DFT results

We ran ωB97M(2)//PBE0-D3(BJ) on the gas-phase reaction SnH3(NiPr2) → SnH3 + NiPr2 (remark: not checked against measurements) and found that its bond dissociation energy at 298 K (as an enthalpy) is 252.4 kJ/mol.

When the gas-phase reaction S(OH) → S + OH is calculated with PBE0-D3(BJ) (remark: not checked against measurements), the bond dissociation energy at 298 K (as an enthalpy) is 322.8 kJ/mol and the entropy of reaction at 298 K and 1 bar is 111 J/(mol K).

When the gas-phase reaction SrF2 → SrF + F is calculated with CCSD(T)//PBE0-D3(BJ) (remark: not checked against measurements), the bond dissociation energy at 298 K (as an enthalpy) is 566.3 kJ/mol.

We ran ωB97M(2)//PBE0-D3(BJ) on the gas-phase reaction InCl2(NEtMe) → InCl(NEtMe) + Cl (remark: not checked against measurements) and found that its bond dissociation energy at 298 K (as an enthalpy) is 372.4 kJ/mol.

When the gas-phase reaction TiCl3(OMe) → TiCl3 + OMe is calculated with ωB97M-V//PBE0-D3(BJ) (remark: not checked against measurements; unsure, as CCSD(T) disagrees), the bond dissociation energy at 298 K (as an enthalpy) is 367.2 kJ/mol, the free energy change ΔG for the reaction at 298 K, 1 bar is 318 kJ/mol, the free energy change ΔG for the reaction at 500 K, 1 bar is 283 kJ/mol and the free energy change ΔG for the reaction at 700 K, 1 bar is 248 kJ/mol.

We ran PBE0-D3(BJ) on the gas-phase reaction SiH3(OMe) → SiH2(OMe) + H and found that its bond dissociation energy at 298 K (as an enthalpy) is 366.0 kJ/mol and its entropy of reaction at 298 K and 1 bar is 123 J/(mol K).

When the gas-phase reaction SnMe3(OMe) → SnMe2(OMe) + Me is calculated with ωB97M(2)//PBE0-D3(BJ), the bond dissociation energy at 298 K (as an enthalpy) is 293.1 kJ/mol.

When the gas-phase reaction CoCp(CO)(NCMe) → CoCp(NCMe) + CO (NCMe: acetonitrile) is calculated with r²SCAN-D4//PBE0-D3(BJ) (remark: this method missed its lab check; a ground state's spin is unsure), the bond dissociation energy at 298 K (as an enthalpy) is 169.2 kJ/mol.

When the gas-phase reaction SnBr → Sn + Br is calculated with CCSD(T)//PBE0-D3(BJ) (remark: spin-orbit coupling is treated only roughly), the bond dissociation energy at 298 K (as an enthalpy) is 305.6 kJ/mol.

We ran PBE0-D3(BJ) on the gas-phase reaction SiH(OMe)3 → Si(OMe)3 + H and found that its bond dissociation energy at 298 K (as an enthalpy) is 385.7 kJ/mol and its entropy of reaction at 298 K and 1 bar is 112 J/(mol K).

We ran r²SCAN-D4//PBE0-D3(BJ) on the gas-phase reaction RhCp(CO)(py) → RhCp(CO) + pyridine (py: pyridine) (remark: not checked against measurements; the program warned about an electronic state; a ground state's spin is unsure) and found that its bond dissociation energy at 298 K (as an enthalpy) is 158.3 kJ/mol.

When the gas-phase reaction Co(CO)2(NO)(PH3) → Co(CO)(NO)(PH3) + CO is calculated with PBE0-D3(BJ) (remark: this method missed its lab check; the functionals disagree widely), the bond dissociation energy at 298 K (as an enthalpy) is 148.3 kJ/mol and the entropy of reaction at 298 K and 1 bar is 164 J/(mol K).